amorphous HfO2 with 6.7 OH per 100 Å² of surface, HfI4 adsorbed on a full inhibitor layer of (dimethylamino)trimethylsilane (bound by SiMe3(NMe2) + H* → SiC3H9* + C2H7N; 2.5 per nm²), less one molecule per cell,, 1.19 nm² slab cell, gas phase at 10 Pa
functional: transition-state theory on rev-vdW-DF2//r2SCAN+rVV10
remark: not checked against measurements; it binds more strongly between the inhibitors; one patch of a glass that a learned potential made; with estimated vibrations
log10 of the equilibrium fractional coverage by the intact molecule, ignoring reactions (250 °C): -5.0